| formula | space group | theory | remark | alloy formation enthalpy from the P-62m parent compounds La<sub>6</sub>IrTe<sub>2</sub> and Lu<sub>6</sub>IrTe<sub>2</sub> [meV atom⁻¹] |
|---|---|---|---|---|
| IrLa<sub>4</sub>Lu<sub>2</sub>Te<sub>2</sub> | Amm2 | DFT (r2SCAN) | doubtful: the cell and its end members may not have kept one structure | 142.4 |
| IrLa<sub>2</sub>Lu<sub>4</sub>Te<sub>2</sub> | Amm2 | DFT (PBEsol) | doubtful: the cell and its end members may not have kept one structure | 119.6 |